W2Fe3P in P63/mmc
functional: PBEsol
density of states within about 0.4 eV of the Fermi energy: 1.218 states/eV per atom
spin polarization around the Fermi energy: -25.94 %
Hill shear modulus: 111.0 GPa
aggregate Young's modulus Y (VRH): 295.6 GPa
stiffness matrix element C11: 458.6 GPa
stiffness matrix element C12: 268.4 GPa

In5AlAs3Sb3 in Amm2
functional: mBEEF
density of states within about 0.4 eV of the Fermi energy: 0.359 states/eV per atom

NaMg2AlS4 in I-42m
functional: WC
remark: doubtful: it includes the strain energy of another functional's geometry
ΔHf: -1.33 eV atom⁻¹

Li2UBr6 in P-31c, 2D form, 1 monolayer
functional: LDA+U
remark: not the ground state; doubtful
conduction-band effective mass: 6.35 m_e

MgNiSi in P4/nmm, (100) surface, 7.7 Å film
functional: LDA
electron work function: 4.54 eV

Hf2WTiO8 in Pm, N_O defect (site 6 of 8), site fraction 1/16
functional: r2SCAN
remark: doubtful
density of states within about 0.4 eV of the Fermi energy: 0.189 states/eV per atom
spin polarization around the Fermi energy: 59.44 %
total spin magnetic moment of the cell: 1 μB

orthorhombic AgCNS, Bi_S defect, site fraction 1/8
functional: TM
remark: doubtful: it includes the strain energy of another functional's geometry
energy of substitution: 1.98 eV

(1 1 0) ScZr4Ru5 surface in P4/mmm, d_slab = 4.6 Å
functional: HSE06
electron work function: 4.05 eV

(1 1 0) MoAs2 surface in C2/m, d_slab = 9.1 Å
functional: r2SCAN
average nearest-neighbor distance ⟨dNN⟩: 2.531 Å
film thickness (nucleus to nucleus): 8.326 Å
separation of the closest pair of atoms: 2.430 Å

Nb2MoGe6 in C222, (001) surface, 20.1 Å film
functional: HSE06
density of states within about 0.2 eV of the Fermi energy: 0.416 states/eV per atom

NpS in Fm-3m
functional: SevenNet-l3i5 (machine-learned potential)
bulk modulus B: 89 GPa

FrAt in Pm-3m, (110) surface, 13.2 Å film
functional: r2SCAN
ionization energy: 4.93 eV

K2NbRuO6 in Fm-3m, neutral C_i defect, 30-atom supercell, referenced to the pure elements
functional: rMS-RPBEl
remark: doubtful: it includes the strain energy of another functional's geometry
formation energy E_f: 3.06 eV

Cd5Sn3Se8 in R-3m, neutral V_Cd defect (site 2 of 3), 32 atoms per supercell
functional: GAM
density of states within about 0.4 eV of the Fermi energy: 0.227 states/eV per atom

Ni5SiAs in P4/mmm, P_As defect, site fraction 1/4
functional: PBEsol+DMFT
largest paramagnetic-state d-shell local moment at long times: 0.061 μB
max. d-shell μ_inst: 0.997 μB

ordered Sn0.125Si0.875 in Pmm2, Al_Si defect (site 4 of 7), site fraction 1/28
functional: r2SCAN
unit-cell parameter a: 3.916 Å
b-axis lattice constant: 13.08 Å
c-axis lattice parameter: 6.820 Å
average bond length at the dopant site (4 nearest neighbors): 2.440 Å
relative change in volume per atom: 0.622 %

MoIr5RhGa in Pmmm
functional: vdW-DF-cx
remark: doubtful: it includes the strain energy of another functional's geometry
ΔHf: -0.29 eV atom⁻¹

CrNi5 in P4/mmm
functional: SevenNet-l3i5 (machine-learned potential)
remark: without LO-TO splitting
highest Γ-point phonon frequency: 285 cm^-1

Ba2Ir2BSn2 in C2/m, Ru substituting for Ir, 1 in 8
functional: r2SCAN
energy of substitution: 0.77 eV

(10-10) Sr6RhSb2 surface in P-62m, d_slab = 7.5 Å
functional: r2SCAN
density of states within about 0.2 eV of the Fermi energy: 0.589 states/eV per atom

TiCuAl4 in I4/mmm, neutral Al-on-Cu antisite, 24-atom cell
functional: r2SCAN
density of states within about 0.4 eV of the Fermi energy: 0.652 states/eV per atom

Bi3TeS3 in Cm
functional: LDA
density of states within about 0.4 eV of the Fermi energy: 0.313 states/eV per atom

(0 1 0) YIrSi surface in Pnma, d_slab = 4.2 Å
functional: r2SCAN
theoretical bandgap energy: 0.00 eV
observed: bulk YIrSi (Pnma): band gap = 0 eV (a metal, no gap)

(11-20) Ni2AuSn2 surface in P3m1, d_slab = 8.5 Å
functional: r2SCAN
density of states within about 0.2 eV of the Fermi energy: 0.568 states/eV per atom